DFT results

formula & system & theory & remark & Bader atomic charge q(C) in the core-hole final state, hole charge counted [e] & gain in QTAIM electron population of the adsorbate due to the core hole (exaggerates the charge transfer) \\
\hline
clean NiAl(110) surface & C atom (bonded to 3 H and N) of intact adsorbed HNEtMe, surface coverage 1.08 nm⁻² & r2SCAN on r2SCAN+rVV10 geometries & the hole is probably overscreened in this small cell & -0.82 & 0.33 \\